Calculated properties

[TASK on r2SCAN geometries] InGaZnO4 (R3m) with Mn on 11.1% of the Ga sites (1.4×10²¹ cm⁻³), crystal with Ga and Zn in separate layers, periodic array of neutral dopants, at the undoped r2SCAN lattice, no spin-orbit coupling (remark: not checked against measurements; one dopant per cell can't show mixed charge states): number of free carriers each dopant contributes to the host bands = 0.00
[DD-RSH-CAM] rhombohedral antimony telluride, Bi at the Sb position (Bi_{Sb}): minimum Bi–Te interatomic distance in charge state 0 = 3.07 angstrom, Δr(Bi) from the lattice site, q = 0 = 0.02 angstrom